Calculated properties

r2SCAN-D4/SMD//B3LYP-D4 with no outer waters and a literature proton hydration energy run on protolytic equilibrium [WO2(C2HO4)(C2H2O4)(OH)(H2O)] ⇌ H⁺ + [WO2(C2HO4)(C2O4)(H2O)]⁻ + H2O in aqueous medium, ligand, in any protonation state: oxalate (remark: the same calculation in ωB97M-V/SMD missed its lab check; the method's mean absolute error on like measurements is 4.0 log units) finished: negative base-10 logarithm of the acid dissociation constant at 25 °C = -8.7